O-precovered Ru(0001) (0.25 ML, hcp sites, 2×2), surface Ru atom (bonded to 9 Ru, and to C of the adsorbate; 1.2 Å below the adsorbate-free surface's top heavy atom; one of 2 alike) beside reacted InMe3 (split into CH3In (on Ru) and 2 × CH3 (on Ru)), coverage 0.99 per nm²
functional: r²SCAN+rVV10
remark: other products may be lower
smallest bond length d(Ru–Ru): 2.59 angstrom
max. Ru-Ru bond distance: 2.71 angstrom
interatomic distance of the Ru-C bond (substrate to adsorbate): 2.14 angstrom